Computed values

DFT (PBEsol) run on Sn₈GeSi [I4̄, No. 82] finished: volume = 32 Å^3/atom
r2SCAN meta-GGA run on InGaAl2Sb4 [P3m1] finished: wavenumber of the lowest-lying optical phonon at the Brillouin zone centre (negative if imaginary) = 33.48 1/cm, average lattice thermal conductivity at 300 K = 16.55 W/mK, κ_L (⊥ c, 300 K) = 19.21 W/mK, κ_ph ∥ c at 300 K = 11.24 W/mK, isotopically pure lattice thermal conductivity κ_pure at 300 K, averaged over x, y and z = 16.82 W/mK
WC run on In₃AlSb₄ [P4̄m2, No. 115] (remark: doubtful: it includes the strain energy of another functional's geometry) finished: formation energy = -0.1 eV atom⁻¹
MACE-MPA-0 (machine-learned potential) run on NaCuGa₂O₄ [P6̄m2, No. 187] finished: wavenumber of the lowest-lying optical phonon at the Brillouin zone centre (negative if imaginary) = -120.7 1/cm
DFT (PBEsol) run on CsK₂I₃ [P3̄m1, No. 164] finished: volume = 47 Å^3/atom
DFT-LDA run on Al₂CO [P4̄m2, No. 115], (001) biaxial strain, ε = +2% finished: calculated E_g^dir = 1.575 eV
MS2 run on KLaSe2 [R-3m] finished: m_e* = 0.64 mₑ
DFT (PBEsol) run on Rb₂PoCl₆ [I4/m, No. 87] finished: m_e* = 0.76 mₑ